DFT results

With r2SCAN+D3(BJ), we obtain for a (100)-oriented surface of orthorhombic Cu2AlTeSe2 (#36) (17.7 Å film) a mean density of states in a window of roughly ±0.2 eV centred on EF of 0.592 states/eV per atom.
With hybrid DFT (HSE06), we obtain for Ca2AgCu3Sn4 (P-4m2) a mean density of states in a window of roughly ±0.4 eV centred on EF of 0.326 states/eV per atom.
Calculations on HfPdCuIn (F-43m) with DFT (r2SCAN) yield a mean density of states in a window of roughly ±0.4 eV centred on EF of 0.369 states/eV per atom.
With HSEsol, we obtain for tetragonal RuPt2NiAl4 (#139) a mean density of states in a window of roughly ±0.4 eV centred on EF of 0.244 states/eV per atom.
With DFT (PBEsol), we obtain for tetragonal Sc3Se (#82) a volume of 20 Å³/atom.
Calculations on a (110)-oriented surface of tetragonal Al2CO (#122) (6.2 Å film) with HSEsol yield an ionisation energy of 5.8 eV.
With hybrid DFT (HSE06), we obtain for the point defect V_{Ga}^{×} (site 3 of 4) in monoclinic ordered In0.2Ga0.8As0.8Sb0.2 (#8) (30-atom cell, from the pure elements) (remark: doubtful: it includes the strain energy of another functional's geometry) a formation energy E_f of 4.0 eV.
With HSEsol+SOC, we obtain for orthorhombic ordered LaGa0.5Al2.5 (#38) (remark: doubtful) a mean density of states in a window of roughly ±0.2 eV centred on EF of 0.244 states/eV per atom.